{"formula": "clean m-HfO2(-111)", "case": "N atom (in C2H6N; bonded to 2 C, and to Hf of the surface) of the adsorbed product of the step SiH(NMe2)3 → SiH(NMe2)2* + NMe2*, surface concentration Γ = 0.76 nm⁻²", "xc": "r2SCAN+rVV10", "remark": "the product may have lower forms", "d(N–C) [angstrom]": 1.45, "N–Hf(surf) bond length [angstrom]": 2.07, "vertical offset Δz from the highest non-H atom of the pre-adsorption surface [angstrom]": 1.3}
{"formula": "clean (100) facet of the cubic polymorph of TaN (distorted structure)", "case": "N atom (in C12H30N4W; bonded to C and W, and to Ta of the surface; one of 2 alike) of reacted W(NtBu)2(NMe2)2 (split into C10H24N3W (on N and Ta) and C2H6N (on Ta)), surface concentration Γ = 0.65 nm⁻²", "xc": "r2SCAN+rVV10", "remark": "the thin slab distorts; the surface is metastable, as it has a lower form; other products may be lower", "d(N–C) [angstrom]": 1.48, "d(N–W) [angstrom]": 2.09, "N–Ta(surf) bond length [angstrom]": 1.93, "vertical offset Δz from the highest non-H atom of the pre-adsorption surface [angstrom]": 1.6}
{"formula": "amorphous Al2O3 with 7.2 OH per nm²", "case": "N atom (bonded to 2 C and Hf; one of 3 alike) of intact adsorbed Hf(NEtMe)4, coverage 0.45 per nm²", "xc": "r2SCAN+rVV10", "remark": "one small patch, and a learned potential made the glass; the surface is metastable, as it has a lower form; at best metastable, as a reacted form is lower", "d(N–C) [angstrom]": 1.46, "d(N–Hf) [angstrom]": 2.02, "vertical offset Δz from the highest non-H atom of the pre-adsorption surface [angstrom]": 2.9}
{"formula": "bare Si(111), with adatoms and rest atoms (2×2)", "case": "N atom (bonded to 2 C and Si, and to Si of the surface) of intact adsorbed SiMe3(NMe2), coverage 0.65 per nm²", "xc": "r2SCAN+rVV10", "remark": "the real surface's full reconstruction is left out", "d(N–C) [angstrom]": 1.49, "d(N–Si) [angstrom]": 1.86, "N–Si(surf) bond length [angstrom]": 1.96, "vertical offset Δz from the highest non-H atom of the pre-adsorption surface [angstrom]": 2.0}